DFT results

Within DFT (r2SCAN), the (001) surface of stannite Cu2HgSiTe4 [I-42m] is found to have a surface energy σ of 0.32 J m-2. Within r2SCAN+U, Fe1 Ni2 O6 Sb1 (0001) [R3] is found to have a surface energy σ of 1.06 J m-2. Within DFT (r2SCAN), Cr1 O6 Sc3 (0001) [R3̄] is found to have a surface energy σ of 1.60 J m-2. Within DFT (r2SCAN), Ge7 Ru3 (211) [Im3̄m] is found to have a surface energy σ of 1.21 J m-2. Cs1 Hg1 Nd1 Se3 (130) [Cmcm] was studied in DFT (r2SCAN), where its surface energy σ equals 0.27 J m-2. Bi2 F4 O1 (310) [C2/c] was studied in DFT (r2SCAN), where its surface energy σ equals 0.37 J m-2. Within DFT (r2SCAN), the (101) surface of Sc3RuC4 [Immm] is found to have a surface energy σ of 2.14 J m-2. The (0001) surface of TbCd3 [P63/mmc] was studied in DFT (r2SCAN), where its surface energy σ equals 0.88 J m-2. The (510) surface of Zr5O2 [C2/c] was studied in DFT (r2SCAN), where its surface energy σ equals 1.74 J m-2. Within DFT (r2SCAN), Ge1 O7 V2 (100) [Pa3̄] is found to have a surface energy σ of 0.44 J m-2. Within DFT (r2SCAN), Cu1 Ga3 Sc2 (100) [Pmm2] is found to have a surface energy σ of 1.42 J m-2. Within DFT (r2SCAN), Hf3 O8 Si1 (111) [P4̄3m] is found to have a surface energy σ of 1.49 J m-2. Within r2SCAN+rVV10, the (001) surface of Ba8Bi4O3 [I4/mmm] is found to have a surface energy σ of 0.33 J m-2. N8 Si5 Sr2 (112) [Pmn2₁] was studied in r2SCAN+rVV10 (remark: may be polar), where its surface energy σ equals 2.27 J m-2. Ca4 N4 Ti1 (110) [P1̄] was studied in r2SCAN+rVV10, where its surface energy σ equals 1.31 J m-2. ordered Sr₀.₅Ca₀.₅TiO₃ (201) [Cmcm] was studied in r2SCAN+rVV10, where its surface energy σ equals 1.46 J m-2. Rh1 S6 Ti3 (21̄1̄6) [R3̄] was studied in DFT (r2SCAN), where its surface energy σ equals 0.64 J m-2. Within DFT (r2SCAN), C1 Dy3 Sn1 (100) [Pm3̄m] is found to have a surface energy σ of 1.09 J m-2. Within r2SCAN+rVV10, In4 Sb1 Te3 (310) [Pm3̄m] is found to have a surface energy σ of 0.50 J m-2. Within DFT (r2SCAN), pyrochlore Y₂Mn₂O₇ (110) (remark: may be polar) is found to have a surface energy σ of 1.57 J m-2. Within DFT (r2SCAN), the (20-21) surface of NbFeB [P-62m] is found to have a surface energy σ of 3.16 J m-2. chalcopyrite-type ZnSnSb₂ (100) was studied in DFT (r2SCAN), where its surface energy σ equals 0.57 J m-2. Within r2SCAN+rVV10, S1 Se1 Si1 (100) [C2/m] is found to have a surface energy σ of 0.12 J m-2. double perovskite Cs₂AgAsCl₆ (110) [Fm3̄m] was studied in r2SCAN+rVV10, where its surface energy σ equals 0.32 J m-2.